- a-In–Ga–Zn–O with cation ratio In:Ga:Zn = 1:1:4, O atom (neighbours Ga at 1.87 Å (which has 4 O), Zn at 2.00 Å (4 O), Zn at 2.07 Å (4 O), Zn at 2.15 Å (4 O); 3.15 Å from the defect) at an O vacancy (charge +2; the missing O was bonded to 1 In, 1 Ga and 2 Zn; nearest metals Zn at 2.6 Å, In at 2.6 Å, Ga at 2.7 Å, Zn at 2.8 Å and Ga at 3.2 Å), broadening of 1 eV, energy axis shifted so the ZnO peak matches experiment: LAK with a full core hole on r2SCAN geometries (remark: not checked against measurements; a learned potential made the glass) maximum cross-section σ$_{max}$ of the 1st of 3 O K-edge absorption peaks 1.21 Mb, maximum cross-section σ$_{max}$ of O K-edge absorption peak 2 of 3 0.95 Mb, absolute height of the 3rd of 3 oxygen K-edge absorption peaks 0.42 Mb
- amorphous Ga-Zn oxide (Ga:Zn = 1:1), O atom (of a hydroxyl; neighbours Ga at 1.89 Å (which has 4 O), Zn at 2.01 Å (4 O), Zn at 2.25 Å (4 O); H at 1.011 Å; 1.01 Å from the defect) at interstitial H (charge +1; as a hydroxyl; nearest metals Ga at 2.3 Å, Zn at 2.4 Å, Zn at 2.5 Å, Ga at 2.7 Å and Ga at 2.8 Å), 1 eV broadening, energy scale calibrated to ZnO's measured peak: r2SCAN with a full core hole (remark: not checked against measurements; a learned potential made the glass) oxygen K-shell absorption cross-section σ at the spectrum's only peak 1.61 Mb
- amorphous InGaZnO4 of low density (5.53 g/cm³), O atom (neighbours Ga at 1.83 Å (which has 4 O), Zn at 1.98 Å (4 O), In at 2.16 Å (5 O), Zn at 2.49 Å (5 O)), defect-free, quenched sample 6, 1 eV broadening, energy scale calibrated to ZnO's measured peak: r2SCAN with half a core hole (remark: not checked against measurements; a learned potential made the glass) maximum cross-section σ$_{max}$ of the 1st of 2 O K-edge absorption peaks 1.14 Mb, maximum cross-section σ$_{max}$ of O K-edge absorption peak 2 of 2 0.92 Mb
- a-In–Ga–Zn–O with cation ratio In:Ga:Zn = 1:1:2, O atom (neighbours Ga at 1.82 Å (which has 4 O), Zn at 1.93 Å (4 O), In at 2.04 Å (5 O)), defect-free quenched configuration #5, spectral broadening 1 eV, measured ZnO peak used as the energy calibration standard: r2SCAN with half a core hole (remark: not checked against measurements; a learned potential made the glass) maximum cross-section σ$_{max}$ of the 1st of 3 O K-edge absorption peaks 0.80 Mb, maximum cross-section σ$_{max}$ of O K-edge absorption peak 2 of 3 0.94 Mb, absolute height of the 3rd of 3 oxygen K-edge absorption peaks 0.99 Mb
- amorphous In-Ga oxide (In:Ga = 1:5), O atom (neighbours Ga at 1.85 Å (which has 4 O), Ga at 1.92 Å (5 O), Ga at 1.94 Å (4 O)), defect-free, quenched sample 2, 1 eV broadening, energy scale calibrated to ZnO's measured peak: r2SCAN with half a core hole (remark: not checked against measurements; a learned potential made the glass) maximum cross-section σ$_{max}$ of the 1st of 2 O K-edge absorption peaks 1.31 Mb, maximum cross-section σ$_{max}$ of O K-edge absorption peak 2 of 2 0.65 Mb
- a-In–Ga–Zn–O with cation ratio In:Ga:Zn = 1:3:6, O atom (neighbours Zn at 1.89 Å (which has 4 O), Zn at 1.89 Å (4 O), In at 2.02 Å (5 O)), defect-free quenched configuration #7, spectral broadening 1 eV, measured ZnO peak used as the energy calibration standard: r2SCAN with a full core hole (remark: not checked against measurements; a learned potential made the glass) maximum cross-section σ$_{max}$ of the 1st of 2 O K-edge absorption peaks 1.09 Mb, maximum cross-section σ$_{max}$ of O K-edge absorption peak 2 of 2 0.53 Mb
- amorphous Ga-Zn oxide (Ga:Zn = 5:1), O atom (neighbours Ga at 1.82 Å (which has 4 O), Ga at 1.84 Å (4 O), Ga at 1.98 Å (5 O)), defect-free, quenched sample 1, 1 eV broadening, energy scale calibrated to ZnO's measured peak: r2SCAN with half a core hole (remark: not checked against measurements; a learned potential made the glass) maximum cross-section σ$_{max}$ of the 1st of 3 O K-edge absorption peaks 0.81 Mb, maximum cross-section σ$_{max}$ of O K-edge absorption peak 2 of 3 1.14 Mb, absolute height of the 3rd of 3 oxygen K-edge absorption peaks 1.05 Mb
- In-Zn-O in the amorphous phase (In:Zn at. ratio 1:3), mean spectrum of 8 random O atoms, defect-free quenched configuration #7, spectral broadening 1 eV, measured ZnO peak used as the energy calibration standard: LAK with a full core hole on r2SCAN geometries (remark: not checked against measurements; a learned potential made the glass) oxygen K-shell absorption cross-section σ at the spectrum's only peak 0.92 Mb
- Ga-Zn-O in the amorphous phase (Ga:Zn at. ratio 1:2), O atom (neighbours Ga at 1.81 Å (which has 4 O), Zn at 1.90 Å (4 O), Zn at 1.95 Å (5 O)), defect-free quenched configuration #2, spectral broadening 1 eV, measured ZnO peak used as the energy calibration standard: LAK with a full core hole on r2SCAN geometries (remark: not checked against measurements; a learned potential made the glass) oxygen K-shell absorption cross-section σ at the spectrum's only peak 1.09 Mb
- amorphous In-Ga-Zn oxide (In:Ga:Zn = 3:1:1), O atom (neighbours Zn at 2.12 Å (which has 5 O), In at 2.12 Å (6 O), In at 2.13 Å (6 O), Zn at 2.14 Å (6 O)), defect-free, quenched sample 8, 1 eV broadening, energy scale calibrated to ZnO's measured peak: LAK with a full core hole on r2SCAN geometries (remark: not checked against measurements; a learned potential made the glass) maximum cross-section σ$_{max}$ of the 1st of 2 O K-edge absorption peaks 0.82 Mb, maximum cross-section σ$_{max}$ of O K-edge absorption peak 2 of 2 1.15 Mb
- In-Zn-O in the amorphous phase (In:Zn at. ratio 1:2), O atom (neighbours Zn at 1.99 Å (which has 4 O), Zn at 2.09 Å (4 O), In at 2.10 Å (5 O), In at 2.25 Å (6 O); 1.68 Å from the defect) at an O vacancy (charge +2; the missing O was bonded to 2 In and 2 Zn; nearest metals Zn at 1.9 Å, In at 1.9 Å, Zn at 2.0 Å, In at 2.5 Å and Zn at 3.0 Å), broadening of 1 eV, energy axis shifted so the ZnO peak matches experiment: LAK with a full core hole on r2SCAN geometries (remark: not checked against measurements; a learned potential made the glass) maximum cross-section σ$_{max}$ of the 1st of 5 O K-edge absorption peaks 0.86 Mb, maximum cross-section σ$_{max}$ of O K-edge absorption peak 2 of 5 0.83 Mb, absolute height of the 3rd of 5 oxygen K-edge absorption peaks 0.68 Mb, O K-edge XAS intensity at the top of peak 4 of 5 (as a cross section) 0.49 Mb, O K-edge XAS intensity at the top of peak 5 of 5 (as a cross section) 0.43 Mb
- a-In–Ga–Zn–O with cation ratio In:Ga:Zn = 1:4:1, O atom (neighbours Ga at 1.81 Å (which has 4 O), Zn at 1.88 Å (4 O), Zn at 2.05 Å (4 O); 2.63 Å from the defect) at an O vacancy (charge +2; the missing O was bonded to 2 In and 1 Ga; nearest metals In at 2.3 Å, Ga at 2.7 Å, In at 2.8 Å, Ga at 3.1 Å and Ga at 3.3 Å), broadening of 1 eV, energy axis shifted so the ZnO peak matches experiment: r2SCAN with a full core hole (remark: not checked against measurements; a learned potential made the glass) maximum cross-section σ$_{max}$ of the 1st of 4 O K-edge absorption peaks 1.04 Mb, maximum cross-section σ$_{max}$ of O K-edge absorption peak 2 of 4 0.84 Mb, absolute height of the 3rd of 4 oxygen K-edge absorption peaks 0.44 Mb, O K-edge XAS intensity at the top of peak 4 of 4 (as a cross section) 0.48 Mb
- a-In–Ga–Zn–O with cation ratio In:Ga:Zn = 10:1:1, O atom (neighbours Ga at 1.84 Å (which has 4 O), In at 2.02 Å (6 O), In at 2.10 Å (6 O); 2.98 Å from the defect) at an O vacancy (charge 0; the missing O was bonded to 2 Ga and 1 Zn; nearest metals Ga at 1.5 Å, Ga at 1.7 Å, Zn at 2.1 Å, Ga at 3.2 Å and In at 3.5 Å), broadening of 1 eV, energy axis shifted so the ZnO peak matches experiment: r2SCAN with a full core hole (remark: not checked against measurements; a learned potential made the glass; it may ionize in a larger cell) maximum cross-section σ$_{max}$ of the 1st of 2 O K-edge absorption peaks 1.00 Mb, maximum cross-section σ$_{max}$ of O K-edge absorption peak 2 of 2 0.90 Mb
- amorphous In-Zn oxide (In:Zn = 1:1), O atom (of a hydroxyl; neighbours Zn at 2.07 Å (which has 4 O), Zn at 2.07 Å (4 O), Zn at 2.07 Å (4 O); H at 0.987 Å; 0.99 Å from the defect) at interstitial H (charge +1; as a hydroxyl; nearest metals Zn at 2.3 Å, Zn at 2.3 Å, Zn at 2.6 Å, Zn at 2.9 Å and In at 3.0 Å), 1 eV broadening, energy scale calibrated to ZnO's measured peak: r2SCAN with a full core hole (remark: not checked against measurements; a learned potential made the glass) maximum cross-section σ$_{max}$ of the 1st of 2 O K-edge absorption peaks 1.60 Mb, maximum cross-section σ$_{max}$ of O K-edge absorption peak 2 of 2 0.46 Mb
- amorphous In-Ga-Zn oxide (In:Ga:Zn = 2:3:1), O atom (neighbours Ga at 1.84 Å (which has 5 O), Ga at 1.86 Å (5 O), Zn at 1.94 Å (5 O)), defect-free, quenched sample 1, 1 eV broadening, energy scale calibrated to ZnO's measured peak: LAK with a full core hole on r2SCAN geometries (remark: not checked against measurements; a learned potential made the glass) maximum cross-section σ$_{max}$ of the 1st of 4 O K-edge absorption peaks 1.23 Mb, maximum cross-section σ$_{max}$ of O K-edge absorption peak 2 of 4 0.76 Mb, absolute height of the 3rd of 4 oxygen K-edge absorption peaks 0.67 Mb, O K-edge XAS intensity at the top of peak 4 of 4 (as a cross section) 0.48 Mb
- In-Ga-O in the amorphous phase (In:Ga at. ratio 2:1), O atom (of a hydroxyl; neighbours Ga at 1.96 Å (which has 5 O), Ga at 2.28 Å (5 O), In at 2.28 Å (6 O); H at 0.990 Å; 0.99 Å from the defect) at interstitial H (charge +1; as a hydroxyl; nearest metals Ga at 2.4 Å, In at 2.6 Å, Ga at 2.7 Å, In at 2.7 Å and Ga at 2.8 Å), broadening of 1 eV, energy axis shifted so the ZnO peak matches experiment: r2SCAN with half a core hole (remark: not checked against measurements; a learned potential made the glass) maximum cross-section σ$_{max}$ of the 1st of 2 O K-edge absorption peaks 0.91 Mb, maximum cross-section σ$_{max}$ of O K-edge absorption peak 2 of 2 1.62 Mb
- amorphous In-Ga-Zn oxide (In:Ga:Zn = 4:1:1), O atom (of a hydroxyl; neighbours In at 2.16 Å (which has 6 O), In at 2.23 Å (5 O), In at 2.51 Å (6 O); H at 0.988 Å; 0.99 Å from the defect) at interstitial H (charge +1; as a hydroxyl; nearest metals Ga at 2.6 Å, In at 2.6 Å, In at 2.8 Å, In at 3.0 Å and In at 3.3 Å), 1 eV broadening, energy scale calibrated to ZnO's measured peak: r2SCAN with half a core hole (remark: not checked against measurements; a learned potential made the glass; the structure isn't a minimum in HSE06; includes a lasting rearrangement of the glass) maximum cross-section σ$_{max}$ of the 1st of 2 O K-edge absorption peaks 0.78 Mb, maximum cross-section σ$_{max}$ of O K-edge absorption peak 2 of 2 1.63 Mb
- Ga-Zn-O in the amorphous phase (Ga:Zn at. ratio 1:5), O atom (of a hydroxyl; neighbours Ga at 1.90 Å (which has 4 O), Zn at 2.19 Å (4 O), Zn at 2.41 Å (4 O); H at 0.991 Å; 0.99 Å from the defect) at interstitial H (charge +1; as a hydroxyl; nearest metals Zn at 2.4 Å, Ga at 2.5 Å, Zn at 2.6 Å, Zn at 2.6 Å and Zn at 2.8 Å), broadening of 1 eV, energy axis shifted so the ZnO peak matches experiment: r2SCAN with a full core hole (remark: not checked against measurements; a learned potential made the glass; includes a lasting rearrangement of the glass) maximum cross-section σ$_{max}$ of the 1st of 3 O K-edge absorption peaks 1.02 Mb, maximum cross-section σ$_{max}$ of O K-edge absorption peak 2 of 3 1.15 Mb, absolute height of the 3rd of 3 oxygen K-edge absorption peaks 0.40 Mb
- a-In–Ga–Zn–O with cation ratio In:Ga:Zn = 2:1:3, O atom (neighbours Zn at 1.94 Å (which has 4 O), Zn at 2.03 Å (4 O), In at 2.10 Å (6 O), Zn at 2.13 Å (4 O)), defect-free quenched configuration #2, spectral broadening 1 eV, measured ZnO peak used as the energy calibration standard: LAK with a full core hole on r2SCAN geometries (remark: not checked against measurements; a learned potential made the glass) maximum cross-section σ$_{max}$ of the 1st of 2 O K-edge absorption peaks 1.08 Mb, maximum cross-section σ$_{max}$ of O K-edge absorption peak 2 of 2 0.41 Mb
- In-Zn-O in the amorphous phase (In:Zn at. ratio 5:1), O atom (of a hydroxyl; neighbours In at 2.16 Å (which has 6 O), In at 2.25 Å (5 O); H at 0.981 Å; 0.98 Å from the defect) at interstitial H (charge +1; as a hydroxyl; nearest metals In at 2.6 Å, In at 2.6 Å, In at 2.6 Å, In at 2.8 Å and In at 3.4 Å), broadening of 1 eV, energy axis shifted so the ZnO peak matches experiment: r2SCAN with half a core hole (remark: not checked against measurements; a learned potential made the glass) maximum cross-section σ$_{max}$ of the 1st of 3 O K-edge absorption peaks 0.76 Mb, maximum cross-section σ$_{max}$ of O K-edge absorption peak 2 of 3 1.30 Mb, absolute height of the 3rd of 3 oxygen K-edge absorption peaks 0.49 Mb
- In-Zn-O in the amorphous phase (In:Zn at. ratio 2:1), O atom (of a hydroxyl; neighbours In at 2.13 Å (which has 5 O), Zn at 2.25 Å (4 O), In at 2.28 Å (6 O); H at 1.018 Å; 1.02 Å from the defect) at interstitial H (charge +1; as a hydroxyl; nearest metals In at 2.5 Å, In at 2.6 Å, Zn at 2.7 Å, In at 2.8 Å and Zn at 2.9 Å), broadening of 1 eV, energy axis shifted so the ZnO peak matches experiment: LAK with a full core hole on r2SCAN geometries (remark: not checked against measurements; a learned potential made the glass) maximum cross-section σ$_{max}$ of the 1st of 2 O K-edge absorption peaks 0.86 Mb, maximum cross-section σ$_{max}$ of O K-edge absorption peak 2 of 2 1.30 Mb
- In-Ga-O in the amorphous phase (In:Ga at. ratio 1:1), O atom (neighbours Ga at 1.79 Å (which has 4 O), In at 2.11 Å (5 O), In at 2.12 Å (6 O)), defect-free quenched configuration #5, spectral broadening 1 eV, measured ZnO peak used as the energy calibration standard: r2SCAN with half a core hole (remark: not checked against measurements; a learned potential made the glass) maximum cross-section σ$_{max}$ of the 1st of 4 O K-edge absorption peaks 1.15 Mb, maximum cross-section σ$_{max}$ of O K-edge absorption peak 2 of 4 0.80 Mb, absolute height of the 3rd of 4 oxygen K-edge absorption peaks 0.85 Mb, O K-edge XAS intensity at the top of peak 4 of 4 (as a cross section) 0.72 Mb
- In-Zn-O in the amorphous phase (In:Zn at. ratio 1:5), O atom (neighbours Zn at 1.95 Å (which has 4 O), Zn at 1.96 Å (4 O), Zn at 1.96 Å (4 O), Zn at 2.01 Å (4 O)), defect-free quenched configuration #4, spectral broadening 1 eV, measured ZnO peak used as the energy calibration standard: r2SCAN with a full core hole (remark: not checked against measurements; a learned potential made the glass) maximum cross-section σ$_{max}$ of the 1st of 3 O K-edge absorption peaks 1.15 Mb, maximum cross-section σ$_{max}$ of O K-edge absorption peak 2 of 3 0.48 Mb, absolute height of the 3rd of 3 oxygen K-edge absorption peaks 0.35 Mb
- In-Ga-O in the amorphous phase (In:Ga at. ratio 1:2), O atom (neighbours Ga at 1.98 Å (which has 6 O), In at 2.12 Å (5 O), In at 2.12 Å (5 O), Ga at 2.34 Å (5 O)), defect-free quenched configuration #2, spectral broadening 1 eV, measured ZnO peak used as the energy calibration standard: LAK with a full core hole on r2SCAN geometries (remark: not checked against measurements; a learned potential made the glass) maximum cross-section σ$_{max}$ of the 1st of 3 O K-edge absorption peaks 0.65 Mb, maximum cross-section σ$_{max}$ of O K-edge absorption peak 2 of 3 0.82 Mb, absolute height of the 3rd of 3 oxygen K-edge absorption peaks 0.86 Mb